HSE gives BeZnCd4Te6 in Cm an effective mass of electrons of 0.12 mₑ.
PBEsol+D3(BJ) predicts that Ca<sub>2</sub>P<sub>2</sub>Sn in Cmc2<sub>1</sub> has an effective mass of electrons of 3.53 mₑ.
TASK gives ordered Rb<sub>0.75</sub>Na<sub>0.25</sub>I in Cmmm an effective mass of electrons of 0.38 mₑ.
r²SCAN predicts that Cd5In2S8 in I-4m2 has an effective mass of electrons of 0.18 mₑ.
GGA-PBEsol predicts that ordered Rb<sub>2</sub>NaP<sub>0.5</sub>As<sub>0.5</sub> in P-6m2 (remark: doubtful: the gap is so narrow that the bands may be inverted) has an effective mass of electrons of 0.10 mₑ.
r²SCAN predicts that Cd<sub>2</sub>ORb<sub>2</sub>Se<sub>2</sub> in C2/m has an effective mass of electrons of 0.23 mₑ.
GGA-PBEsol gives HfO<sub>6</sub>Sc<sub>2</sub>Sr in P-3m1 an effective mass of electrons of 1.06 mₑ.
GGA-PBEsol gives BaOPbSb<sub>2</sub>Sr<sub>2</sub> in I4mm an effective mass of electrons of 0.34 mₑ.